1. Al_Si defect near the interface of SiO₂ with the polar faces of Al₀.₂₅Ga₀.₇₅N, SiO₂/Al₀.₂₅Ga₀.₇₅N interface #2 (N-polar, (0001̄)), 1.9 Å on the amorphous SiO₂ side, bonded to 1N+3O: DFT-HSE06 (remark: one site in one model; this method missed its lab check; includes rebonding) vertical charge transition level above the Al₀.₂₅Ga₀.₇₅N VBM (charge 0 → -1) 2.40 eV, energy gained by relaxing the defect in charge state -1 from the geometry of charge state 0 1.10 eV, vertical charge transition level above the Al₀.₂₅Ga₀.₇₅N VBM (charge -1 → 0) 0.24 eV, energy gained by relaxing the defect in charge state 0 from the geometry of charge state -1 1.06 eV, configuration-coordinate difference ΔQ between the 0 and -1 charge states 8.0 amu^½ Å